Ta4N5 (I4/m), Be on Ta's site, rich limits set by the pure elements or spontaneous vacancies, ignoring other compounds by r2SCAN meta-GGA (remark: not checked against measurements) => solution energy (Ta-rich, Be from bulk Be) 1.17 eV, solution energy (N-rich, Be from bulk Be) -0.79 eV
fluorinated bixbyite Y<sub>2</sub>O<sub>3</sub>(111) (3.1 bridging F/nm²) after adsorption of 0.5 HF/nm², 1.94 nm² cell by r2SCAN+rVV10 (remark: from a provisional projection) => mean F-Y ICOHP (added F bonded to 4 Y, with at least one of those over 0.6 Å above it) -2.36 eV, mean F-Y bond order ICOBI (added F bonded to 4 Y, with at least one of those over 0.6 Å above it) 0.23
gold adatom defect on an unsupported 2H-WS<sub>2</sub> monolayer with 2% in-plane biaxial tensile strain by rev-vdW-DF2 (remark: not checked against measurements) => binding energy of the free neutral atom to the sheet (positive if bound) 0.84 eV
antipolar orthorhombic (Pbca) ZrO2 with S on 1.56% of the anion sites, stress-free, Zr32O63S cell by HSE06 on r2SCAN+rVV10 geometries (remark: not checked against measurements) => highest filled level relative to the polar Pca21 phase's (aligned at the anions) -0.05 eV, lowest empty level relative to the polar Pca21 phase's (aligned at the anions) -0.14 eV
amorphous In-Ga oxide (In:Ga = 1:5), O atom (bonded to 1 In and 2 Ga at 1.78 to 2.11 Å), defect-free, quenched sample 3 by HSE06 on r2SCAN geometries (remark: such values missed their lab check; a learned potential made the glass) => quadrupole coupling C_Q of ¹⁷O 5.90 MHz
amorphous Zn2SiO4, reaction Zn-O + HF → Zn-F + H-O of one molecule with one Zn-O bond, at one 2.05 Å bond picked as typical, with the attacked Zn bonded to 4 O, and the leaving O to 1 Si and 2 Zn at angles of 104° and 116° to the bond by r2SCAN+rVV10 (remark: a learned potential made the glass) => zero-point correction to the energy of the molecule beside the bond before it reacts (relative to the free gas and the empty glass) 0.08 eV
hydroxylated α-cristobalite SiO<sub>2</sub>(101) (single silanols, 4.9 OH/nm²), surface O atom (bonded to H and Si, and to Ni of the adsorbate; donating an H bond to O; 0.3 Å below the adsorbate-free surface's top heavy atom) beside the adsorbed product of the step O-Ni(C5H5)* + HCOOH → O-Ni(O2CH)* + CpH (earlier: NiCp2 binds at O-H and loses Cp as CpH), coverage 0.61 per nm² by HSE06 ΔSCF on r2SCAN+rVV10 geometries (remark: its lab check passed, but had no case like this; the product may have lower forms) => core-level O 1s binding energy (from the vacuum level of the adsorbate-free surface, calibrated to one measured line) 539.40 eV, core-level O 1s binding-energy shift (relative to the substrate's own line) 1.45 eV
H-covered Ge(110) surface, apart from the reacting sites, reaction BH2* + H* → BH* + H2(g) (elimination from an adsorbed fragment; the group's H leaves with the other site's H, and its B atom bonds to that site) at two bonded surface atoms (Ge-BH2 and Ge-H), 1.36 nm² cell by r2SCAN+rVV10 (remark: other bonds change too) => zero-point correction to the reaction energy (to the separated products) -0.16 eV
wurtzite BeO (P63mc), Zn migration by the vacancy mechanism, path: the lowest for long-range travel within one plane, on Be's site, paired with a vacancy of Be, charge -2 by HSE06 hybrid DFT (remark: a rival form or path lies close; not checked against measurements) => lowest principal value of the saddle's elastic dipole less the ground state's orientation average (positive if it expands the crystal) -5.3 eV, middle principal value of the saddle's elastic dipole less the ground state's orientation average (positive if it expands the crystal) -1.2 eV, highest principal value of the saddle's elastic dipole less the ground state's orientation average (positive if it expands the crystal) 5.8 eV
Si(111) with chlorine termination, reaction SiH4(g) + Cl* → SiH3* + HCl(g) (exchange with a surface group; the two bonds swap partners) at a surface Si atom, 1.15 nm² cell by HSE06-D3(BJ)//r2SCAN+rVV10 with a ωB97M-V cluster correction (remark: not checked against measurements) => adsorption energy before reaction (negative if bound) -0.17 eV, reaction energy (from the separated reactants to the separated products) 0.64 eV, reaction energy (from the separated reactants to the adsorbed products, before desorption) 0.47 eV, desorption energy of the gaseous product 0.17 eV
cubic TiC (titanium(IV) carbide) (Fm-3m, cubic), Li<sub>i</sub> by optB86b-vdW on r2SCAN geometries (remark: not checked against measurements) => solution energy (against bulk Li) 3.80 eV
polar orthorhombic (Pca21) HfO2 with Sr on 6.25% of the cation sites and Nb on 12.5% of the cation sites, stress-free, one quasi-random Hf26Nb4Sr2O64 cell, uniform polarization reversal with the polar and spacer layers swapping roles by HSE06 on r2SCAN+rVV10 geometries => calculated band gap (at the transition state) 4.69 eV
loss of one H atom from adsorbed HCOOH to the Ru(0001) surface, leaving COOH* and H*, at an oxygen precoverage of 5.9 atoms per nm², 1.02 nm² cell by r2SCAN+rVV10//rev-vdW-DF2 (remark: not checked against measurements) => reaction energy (each species adsorbed separately) -0.13 eV
amorphous multicomponent oxide with In, Ga and Zn cations in a mole ratio of 1:2:1, O atom (bonded to 2 Ga and 1 Zn; 3.68 Å from the defect) at an O vacancy (charge 0; the missing O was bonded to 1 In, 1 Ga and 1 Zn; nearest metals Ga at 1.6 Å, Zn at 1.8 Å, In at 2.5 Å, Zn at 3.2 Å and Ga at 3.3 Å) by r2SCAN meta-GGA (remark: not checked against measurements; a learned potential made the glass; with the core hole its sign may differ) => initial-state O 1s binding-energy shift (relative to its element's mean in the defect-free film) 0.09 eV, initial-state O 1s binding-energy shift (relative to the same atom without the defect) -0.01 eV
m-zirconium(IV) oxide, (Sc<sub>Zr</sub> + V<sub>O</sub>) complex, charge +1, on the O site with 3 Zr at 2.05 to 2.16 Å by r2SCAN meta-GGA (remark: such values missed their lab check, which had only other elements) => initial-state Zr 3d binding-energy shift from the perfect crystal (one atom 2.8 Å from the defect's centre) 0.17 eV, initial-state Zr 3d binding-energy shift from the perfect crystal (one atom 3.3 Å from the defect's centre) 0.30 eV, initial-state Zr 3d binding-energy shift from the perfect crystal (one atom 3.8 Å from the defect's centre) 0.29 eV, initial-state Zr 3d binding-energy shift from the perfect crystal (one atom 4.4 Å from the defect's centre) 0.02 eV, initial-state Zr 3d binding-energy shift from the perfect crystal (one atom 5.3 Å from the defect's centre) 0.41 eV
gas-phase abstraction Ru(EtCp)(dmpd) + F → Ru(cyclo[C(CHCH3)CHCHCHCH])(dmpd) + HF, dmpd: 2,4-dimethylpentadienyl by ωB97M-V//ωB97X-D3(BJ) (remark: this method missed its lab check on activation energies) => activation enthalpy at 298 K (from separated reactants, doublet path) -127.9 kJ/mol